DFT results

With r2SCAN+rVV10, we obtain for a sheet of GeI2 (R-3m) (3 layers) an EA of 3.67 eV.
With DFT (PBEsol), we obtain for W replacing Mo (W_Mo) (site 2 of 4) in a sheet of TiMo4S8Se2 (1 in 8) (remark: doubtful) an EA of 5.59 eV.
With mTASK, we obtain for the (100) surface of Ag2ClBr (Fmm2) (11.2 Å film) an EA of 2.73 eV.
Calculations on the (001) surface of FeGeO3 clinopyroxene (C2/c) (5.0 Å film) with r2SCAN meta-GGA yield an EA of 4.00 eV.
Calculations on the (100) surface of RbKSb2S4 (C2) (19.0 Å film) with r2SCAN meta-GGA yield an EA of 2.96 eV.
Calculations on a sheet of BaSe2O5 (C2/c) (2 layers) with TASK yield an EA of 2.24 eV.
Calculations on the (010) surface of Ag2TeS2Se (Cmc2_1) (8.4 Å film) with DFT (PBEsol) yield an EA of 4.22 eV.
Calculations on the (110) surface of BeHgS2 (I-42d) (7.7 Å film) with r2SCAN+D3(BJ) yield an EA of 3.89 eV.
With DFT-LDA, we obtain for the (11-20) surface of Cd2HgSSe2 (P3m1) (10.6 Å film) an EA of 4.72 eV.
Calculations on the (010) surface of Ba2HfOS3 (Immm) (10.0 Å film) with HSE06 hybrid DFT yield an EA of 2.20 eV.
With r2SCAN+SOC, we obtain for the (100) surface of YTaO4 (Pmn2_1) (10.6 Å film) (remark: doubtful: the cells may differ in a second way, such as a distortion that only some of them made, so their differences needn't come from the stated change) an EA of 2.71 eV.
Calculations on a sheet of Hf3S3Se2Te (R3) (1 layer) with HSEsol yield an EA of 4.79 eV.
With r2SCAN meta-GGA, we obtain for the (110) surface of HfNH (F-43m) (7.0 Å film) an EA of 2.35 eV.
With HSE06 hybrid DFT, we obtain for a sheet of InGa3Se3S (remark: doubtful) an EA of 3.80 eV.
With HISS+SOC, we obtain for a sheet of NaTaBr6 (C2/m) (2 layers) an EA of 4.77 eV.
Calculations on a sheet of Mo2SSe2Te (Cm) (1 layer) with HISS (remark: doubtful) yield an EA of 3.94 eV.
With HSE06 hybrid DFT, we obtain for the (100) surface of YBO2Se (Cmc21) (8.4 Å film) an EA of 2.02 eV.
With r2SCAN+SOC, we obtain for the (010) surface of ScBiS2 (C2/c) (7.3 Å film) an EA of 4.40 eV.
With DFT-LDA, we obtain for the (010) surface of In3GaP3Sb (Amm2) (20.9 Å film) an EA of 4.63 eV.
With r2SCAN+D3(BJ), we obtain for the (001) surface of Sc2TiO5 (Cmcm) (10.0 Å film) an EA of 3.78 eV.
Calculations on the (100) surface of NaCdPS4 (I-4) (12.8 Å film) with HSE06 hybrid DFT yield an EA of 3.12 eV.
With DFT-LDA, we obtain for the (11-20) surface of In2S3 (R-3c) (9.9 Å film) an EA of 5.82 eV.
Calculations on the (001) surface of AgBO2 (C2/c) (11.4 Å film) with HSE06 hybrid DFT yield an EA of 3.87 eV.
Calculations on the (100) surface of Al2MoO6 (P42/mnm) (6.7 Å film) with HSE06 hybrid DFT yield an EA of 6.25 eV.